When an orthorhombic (Pca2_1) Hf0.5Zr0.5O2(001) ferroelectric capacitor with O-terminated RuO2(100) electrodes at zero bias (8 cation planes thick, ordered alloy, rutile RuO2 strained to fit the film, abrupt single-domain model, polarization counted from cubic fluorite, with 1/2 O added and 1/2 H added for each outermost cation at its top interface, polarized toward the top interface, at the interface that the polarization points toward) is calculated with r2SCAN+rVV10 (remark: not checked against measurements; the film reconstructed here), the areal density of Hf(film)–Ru(electrode) contacts is 5.0 per nm², the shortest Hf(film)–Ru(electrode) distance is 3.22 Å and the mean contact distance between the film's hafnium and the electrode's ruthenium atoms is 3.31 Å.
We ran r2SCAN+rVV10 on a shorted metal-ferroelectric-metal structure of Pca2_1 HfO2(111) with Ru(0001) as top and bottom electrodes (6 cation planes thick, hcp Ru strained to fit the film, abrupt single-domain model, polarization counted from cubic fluorite, with 1/2 O added and 1/2 H added for each outermost cation at its top interface, polarized away from the top interface, at the interface that the polarization points away from) (remark: not checked against measurements) and found that its areal density of Hf(film)–Ru(electrode) contacts is 20.1 per nm², its shortest Hf(film)–Ru(electrode) distance is 3.46 Å and its mean contact distance between the film's hafnium and the electrode's ruthenium atoms is 3.72 Å.